{"compound": "Ta-decorated Σ9 (114)[1-10] symmetric tilt grain boundary in bcc W", "system": "on W sites, solute coverage 4.69 atoms/nm²", "method": "LAK + Landauer transport", "remark": "the same calculation in r2SCAN missed its lab check on pure metals' clean boundaries; may not be converged", "solute contribution to the specific grain boundary resistance [fΩ m²]": -0.1, "areal resistance [fΩ m²]": 1.44, "mean electron reflection probability [%]": 52.4, "Landauer conductance per unit area [×10¹⁵ S/m²]": 0.3634}
{"compound": "tungsten at a Σ3 (112)[1-10] symmetrical tilt grain boundary in face-centered cubic iridium", "system": "on Ir sites, solute coverage 5.52 atoms/nm²", "method": "PBEsol + SOC + Landauer transport", "remark": "the same calculation in r2SCAN missed its lab check on pure metals' clean boundaries; the solute hardly binds there; the solute's site lies off the boundary plane; may not be converged", "solute contribution to the specific grain boundary resistance [fΩ m²]": 0.238, "areal resistance [fΩ m²]": 0.840, "mean electron reflection probability [%]": 61.5, "Landauer conductance per unit area [×10¹⁵ S/m²]": 0.7325}